DFT results

Calculations on the (010) Zn4SSe3 surface (space group Cm) (5.9 Å film) with r2SCAN meta-GGA yield an ionization potential of 6.01 eV. With r2SCAN meta-GGA, we obtain for the (100) Ge2Si surface (space group P21) (11.7 Å film, hydrogen-capped) an ionization potential of 5.11 eV. Calculations on the (010) NbVO5 surface (space group P21/m) (5.5 Å film) with vdW-DF yield an ionization potential of 7.17 eV. With r2SCAN+D3(BJ), we obtain for a nanosheet of Hf3TiSe8 (space group P2/m) (1 layer) an ionization potential of 5.74 eV. Calculations on the (100) KFeAgF6 surface (space group C2) (8.8 Å film) with DFT (PBEsol) (remark: doubtful: the cells may be in different spin or electronic states, so their differences needn't come from the stated change) yield an ionization potential of 6.97 eV. Calculations on a nanosheet of CuI (space group P-3m1) (2 layers) with r2SCAN+D3(BJ) yield an ionization potential of 4.90 eV. Measurements on CuI (F-43m) find an ionisation energy of 5.2 eV. With vdW-DF3-opt2, we obtain for the (100) GaAlBAs3 surface (space group Imm2) (3.8 Å film) an ionization potential of 5.15 eV. Calculations on the (11-20) surface of CuBiS2 (space group R-3m) (10.4 Å film) with HSE06 hybrid DFT yield an ionization potential of 5.37 eV. Calculations on the (100) BaSrCa2Sb2O surface (space group I4mm) (9.6 Å film) with HISS yield an ionization potential of 2.80 eV. Calculations on a (010)-oriented slab of Ag2AlF5 (about 14 Å thick (on the ordered crystal's own axes), with Cl for the outermost F) with DFT (PBEsol) yield an ionization potential of 7.29 eV. Calculations on a nanosheet of YBr3 with HSE06 hybrid DFT yield an ionization potential of 8.43 eV. Calculations on the (100) α-cristobalite GeO2 surface (space group P41212) (7.5 Å film) with HSE06 hybrid DFT yield an ionization potential of 8.98 eV.